{"compound": "Si", "space_group": "Fd-3m, No. 227", "system": "In_Si at the ISF on the (111) plane, charge q = -1, vs. the same site in the bulk crystal", "method": "HSE06 on r2SCAN geometries (VASP)", "remark": "not checked against measurements", "site energy at 0.4 Å from the fault center (hexagonal stacking) [eV]": -0.106, "site energy at 2.8 Å from the fault center (hexagonal stacking) [eV]": -0.070}
{"compound": "Ge", "space_group": "Fd-3m, No. 227", "system": "substitutional Sb on the Ge site at the (111) extrinsic stacking fault, charge q = +1, vs. the same site in the bulk crystal", "method": "r2SCAN (VASP)", "remark": "not checked against measurements", "segregation energy in a cubic-stacked layer 1.2 Å from the fault centre [eV]": -0.024, "site energy at 2.0 Å from the fault center (hexagonal stacking) [eV]": -0.054, "site energy at 4.5 Å from the fault center (hexagonal stacking) [eV]": -0.050, "segregation energy in a cubic-stacked layer 5.3 Å from the fault centre [eV]": -0.023, "segregation energy in a cubic-stacked layer 8.6 Å from the fault centre [eV]": -0.001}
{"compound": "SiC", "space_group": "P63mc", "system": "interstitial Cu at the quadruple Shockley stacking fault (4,4) on (0001), 4H polytype, Zhdanov numbers counted towards the Si face, charge +1, relative to its lowest site in the bulk on the polar fault's lower-energy side", "method": "r2SCAN (VASP)", "remark": "not checked against measurements; uncertain by about 0.01 eV from the potential step across the fault", "site energy at 4.7 Å from the fault center toward the cation face, next to 4 Si and 6 C [eV]": 1.778, "site energy at 12.3 Å from the fault center toward the cation face, next to 4 Si and 6 C [eV]": 1.863, "relative energy of the site coordinated by 4 Si and 6 C atoms, 12.8 Å from the fault centre towards the anion-terminated face [eV]": 1.612, "relative energy of the site coordinated by 4 C, 12.9 Å from the fault centre towards the cation-terminated face [eV]": 0.252, "relative defect energy ΔE at a site neighbouring 3 C, 14.8 Å from the fault mid-plane on the anion-face side [eV]": 0.319}
{"compound": "GaAs", "space_group": "F-43m, No. 216", "system": "substitutional Sc on the Ga sublattice at an anti-phase boundary on (110), after in-plane rigid-body translation from the ideal structure, charge state 0, relative to the same site in the bulk", "method": "r2SCAN (VASP)", "remark": "not checked against measurements; the reference site may not be converged", "site energy at 0.9 Å from the fault center with 1 Ga and 3 As neighbors [eV]": 0.781, "site energy ΔE for 4-fold As coordination, 3.0 Å from the central plane of the planar defect [eV]": -0.104, "site energy ΔE for 4-fold As coordination, 5.0 Å from the central plane of the planar defect [eV]": -0.003, "site energy ΔE for 4-fold As coordination, 7.0 Å from the central plane of the planar defect [eV]": -0.043}